Calculated properties

At the rev-vdW-DF2 level, CHCHCCHO adsorbed on the Ir(111) surface shows a nearest-neighbour C_ads–Ir_surf distance of 2.00 Å, a nearest-neighbour O_ads–Ir_surf distance of 2.05 Å, a r(C–H) within the adsorbate of 1.10 Å, a max. C-C bond length (adsorbate) of 1.45 Å and a r(C–O) within the adsorbate of 1.34 Å.